| formula | symmetry | case | theory | remark | result |
|---|---|---|---|---|---|
| Co(0001) (clean surface) | - | Cl atom (in Cl2Si; bonded to Si; one of 2 alike) of reacted SiCl4 (split into Cl2Si (on Co) and 2 × Cl (on Co)), surface concentration Γ = 1.19 nm⁻² | PBEsol ΔSCF on r2SCAN+rVV10 geometries | not checked against measurements; other products may be lower | Cl 2p3/2 XPS chemical shift referenced to Cl bonded to Si in the free SiCl4 molecule after addition of the adsorbate-free surface's work function -2.67 eV |
| monoclinic Ca2Pd2In | No. 15 | r²SCAN geometry, b < c < a setting | r2SCAN + SOC | - | mean Fermi velocity vF 5.73 ×10⁵ m/s |
| c-Si | - | C_{i}-Al_{Si} pair, charge 0, spin 1/2, about C2v symmetry, nucleus: Si with 4 Si at 2.36 to 2.37 Å, 4.95 Å from the atom with the most spin, mean of 4 alike | DD-PBE0 on HSE06 geometries | - | Voronoi atomic spin population ρ 0.002 electrons |
| wurtzite polymorph of GaN with As substituting for 2.08 of every 100 anions | - | Ga48N47As periodic cell, no epitaxial constraint, relaxed lattice, free of domain walls | r2SCAN | not checked against measurements | C11 352 GPa; C12 128 GPa; C13 92 GPa; C33 389 GPa; C44 95 GPa |
| short-circuited thin-film capacitor of (001)-oriented P4mm PbZr0.5Ti0.5O3 contacted by the SrO planes of two SrMoO3(001) electrodes | - | 17 cation planes thick, ending in (Zr,Ti)O2, ordered alloy, cubic perovskite SrMoO3 strained to fit the film, abrupt single-domain model | r2SCAN+rVV10 | the same calculation in HSE06 missed its lab check; carriers spilled into the film in r2SCAN+rVV10, so barriers and fields reflect a pinned band edge, not the interface | Schottky barrier for electrons ΦBn (P away from the contact) 1.33 eV; electron SBH at the interface on the head side of the polarization vector -0.52 eV; p-type SBH (polarization away from the interface) 1.51 eV; hole barrier height for polarization directed toward the interface 3.36 eV |
| a-In–Ga–Zn–O with cation ratio In:Ga:Zn = 4:2:3 | - | In atom (with a share of the trapped electrons; neighbours O at 2.14, 2.15 and 2.24 Å; nearest metal Zn at 2.52 Å; 1.83 Å from the defect) at an O vacancy holding one H (charge -1; as H on metal; the missing O was bonded to 1 In, 1 Ga and 1 Zn; nearest metals Zn at 1.8 Å, In at 1.8 Å, In at 2.8 Å, In at 2.9 Å and Ga at 3.1 Å) | r2SCAN | such values missed their lab check, which had only other elements; a learned potential made the glass; metals trap two of the electrons, and in HSE06 such forms are almost never as stable as charge +1 | QCC C_Q for In-115 -454 MHz; EFG asymmetry parameter η 0.34 |
| the transition state of the gas-phase protolysis TaI5 + CH3OH → Ta(CH3O)I4 + HI | - | singlet path | ωB97X-D3(BJ) | - | d(Ta–I) of the breaking bond 3.01 Å; Mayer bond order of the scissile tantalum–iodine bond 0.55; d(H–O) of the breaking bond 1.44 Å; Mayer bond order of the scissile hydrogen–oxygen bond 0.19; Ta-O distance (forming bond) 1.98 Å; Ta–O Mayer bond order (forming bond) 0.88 |
| the reaction CCCHCHO* → CHCHCC* + O* on Cu(111) | - | - | rev-vdW-DF2 | not checked against measurements | surface reaction energy ΔE, each adsorbate in its own cell 0.92 eV |
| rocksalt-structured GaN with substitutional Sb at a cation fraction of 4.17% | - | unstressed, disorder represented by a single Ga46Sb2N48 quasirandom cell | LDA | not checked against measurements; an electronic state is unsure | a 4.222 Å |
| perovskite SrTiO3:Zr (1 Zr_Ti per 4 f.u.) | - | stress-free, space group P1, pseudocubic axes a ≤ b ≤ c | r2SCAN+rVV10 | not checked against measurements; the cell is polar, so this may be a frozen ferroelectric's response; its symmetry isn't settled; omits the quantum motion that keeps real SrTiO3 non-polar; includes local shifts around the defects | ionic polarization P_ion (nominal charges) 11.4 μC/cm² |
| α-cristobalite SiO2(101) with 4.9 single silanols per nm² | - | reaction O-Hf(MeCp)2(OMe)* + O3 → O-Hf(MeCp)(OMe)(MeCpO3)* (oxidant's insertion; following O-H* + Hf(MeCp)2Me(OMe) → O-Hf(MeCp)2(OMe)* + CH4; the grafted Hf is bonded to one O of the surface), 1.63 nm² cell | transition-state theory on HSE06-D3(BJ)//r2SCAN+rVV10 | not checked against measurements; one determinant describes ozone poorly | decadic logarithm of the kinetic constant in 1/s for an intermediate crossing the barrier at 300 °C 11.9; decadic logarithm of the kinetic constant in 1/s for an intermediate crossing the barrier at 400 °C 12.0 |
| aqueous oxidation of the Si-H bond of SiH(SiH3)2-H (a cluster model of silicon) by H2O2 with H3O⁺ | - | microsolvated by 3 additional waters, 1 M etchant with its components preassociated, oxidation in a single step | ωB97M-V/C-PCM//B3LYP-D4 | this method missed its lab check; probably too high, as this functional overestimates saddles with a long O-O bond | Gibbs free energy of activation relative to the separated reactants at 25 °C (Si–O and H–O forming, Si–H and O–O breaking, 2 H transferred) 140.4 kJ/mol |
| monoclinic HfO2 | P21/c | vacancy of Hf, net spin 1 μB at charge -1 and 0 μB at charge -2, in a metastable form at charge -2 | HSE06 | one charge is never the lowest (negative U); one vibration describes it poorly; the host also self-traps holes; such barriers missed their lab check, and real ones can be far lower | Marcus barrier height for hole trapping at the defect with charge -2 0.05 eV |
| borosilicate glass with 4 B per 15 Si and one extra Cu atom | - | in charge state +2, EF = (E_VBM + E_CBM)/2, averaged over the most favourable site per cell | DD-PBE0 on r2SCAN geometries | not checked against measurements; the glass is a bond-switching model | E_sol vs. isolated Cu atom 0.12 eV |
| isolated N⁰–Sr⁰ atom pair | - | lab energies for N on stationary Sr, classical scattering off the repulsive wall of the lowest electronic state found | scalar-relativistic r2SCAN | not checked against measurements | nuclear stopping cross-section εn at an incident energy of 116 eV 70.9 eV Å²; nuclear stopping cross-section εn at an incident energy of 348 eV 127 eV Å²; nuclear stopping cross-section εn at an incident energy of 1160 eV 197 eV Å²; nuclear stopping cross-section εn at an incident energy of 3480 eV 258 eV Å² |
| isolated Ir⁰–Tl⁰ atom pair | - | lowest-energy state found, with respect to the isolated atoms | scalar-relativistic Hartree-Fock | not checked against measurements; lacks spin-orbit coupling, which matters here | interaction energy ΔE_int at 2 Å 5.174 eV; interaction energy ΔE_int at 2.2 Å 1.641 eV; interaction energy ΔE_int at 2.4 Å -0.008 eV |